{"formula": "Zr5Mn7", "sg": "P-1, no. 2", "xc": "r2SCAN meta-GGA", "magnetic moment per atom [μ_B/atom]": 0.0}
{"formula": "Sc3Ru2PdGa3", "sg": "P-62m, no. 189", "xc": "r2SCAN meta-GGA", "ε″ (interband, 3 eV)": 14, "ε″ (interband, 5 eV)": 9.0}
{"formula": "Ba2Mg3F10", "sg": "C2/m, no. 12", "xc": "r2SCAN meta-GGA", "density of states effective mass for electrons [m0]": 0.52, "300 K effective density of conduction-band states N_C [per cm³]": 9.4e+18, "CB1–CB2 separation [eV]": 0.55, "effective hole mass [m0]": 20, "DOS effective mass m*_DOS (holes) [m0]": 11, "effective density of states at the valence band edge at room temperature [per cm³]": 9.4e+20}
{"formula": "Cs2V2O6·H2O", "sg": "Pbcm, no. 57", "xc": "r2SCAN shifted to the HSE06 gap", "direct-transition absorption onset at α = 1 × 10⁴ cm⁻¹ [eV]": 4.76, "calculated optical absorption onset relative to E_g [eV]": 0.06, "direct-transition absorption onset at α = 10 × 10⁴ cm⁻¹ [eV]": 5.05, "absorption coefficient at 589 nm from direct transitions [per μm]": 0.00, "ideal PCE at 0.5 μm absorber thickness (direct transitions only) [%]": 0.0}
{"formula": "Fe2Ni", "sg": "C2/m", "xc": "r2SCAN meta-GGA", "average Bader volume per Fe atom [Å3]": 11.2, "average Bader volume per Ni atom [Å3]": 12.0}
{"formula": "Ba5Ga5Sn", "sg": "P-6m2, no. 187", "xc": "r2SCAN meta-GGA", "N(E_F) with SOC [per eV per atom]": 0.45}
{"formula": "Fe5O7", "sg": "Cm, no. 8", "xc": "HSE06 hybrid DFT", "max abs(m) in Fe atomic spheres [μB]": 3.98, "max abs(m) in O atomic spheres [μB]": 0.18}
{"formula": "EuAuIn4", "sg": "Cmcm", "case": "151Eu Mössbauer spectrum", "xc": "r2SCAN meta-GGA", "Eu Mössbauer isomer shift with respect to EuF3 [mm/s]": -11.2, "nuclear quadrupole coupling constant of europium [mm/s]": 9.65, "principal EFG component V_zz at the Eu site [×10²¹ V/m²]": 7.68, "(V_xx − V_yy)/V_zz at the Eu site": 0.03}
{"formula": "K2PuS3", "sg": "C2/m, no. 12", "xc": "r2SCAN+rVV10", "electron effective mass along the a axis [m0]": 5.4, "electron effective mass along the b axis [m0]": 20}
{"formula": "BaSc2S4", "sg": "Pnma", "xc": "HSE06 hybrid DFT", "calculated band gap E_g [eV]": 2.3}
{"formula": "V5O12", "sg": "C2", "xc": "r2SCAN+U", "hole effective mass along a [m0]": 7.2, "hole eff. mass (b direction) [m0]": 7.6}
{"formula": "dinickel silicide (Ni2Si)", "sg": "P4/nmm, no. 129", "xc": "r2SCAN meta-GGA", "spectral extent of optical hyperbolicity [eV]": 0.00, "mean interband ε″ (800–2500 nm)": 41}
{"formula": "Rb2Pu3O8(SeO3)2", "sg": "P-1", "xc": "HSE06 hybrid DFT", "calculated minimum direct band gap [eV]": 2.78}
{"formula": "NiInSn3", "sg": "C2/m, no. 12", "xc": "r2SCAN meta-GGA", "plasma energy [eV]": 4.05, "rms Fermi velocity ⟨v_F²⟩^(1/2) [×10⁵ m/s]": 6.64, "electrical resistivity times electron MFP [×10⁻¹⁶ Ω m²]": 21.4, "ω_p,min [eV]": 3.70, "maximum plasma energy ħω_p [eV]": 4.42, "resistivity scaling figure of merit ρλ for the best axis [×10⁻¹⁶ Ω m²]": 18.8}
{"formula": "Cs3Sm2TbTe6", "sg": "C2/m, no. 12", "xc": "HSE06 hybrid DFT", "remark": "4f levels left out", "calculated band gap E_g [eV]": 1.9}
{"formula": "LaRu2Al3", "sg": "Cmcm, no. 63", "xc": "r2SCAN meta-GGA", "3p orbital population per Al atom (occupied states)": 2.0, "Al 3p-band center vs. E_F (occupied states) [eV]": -2.91}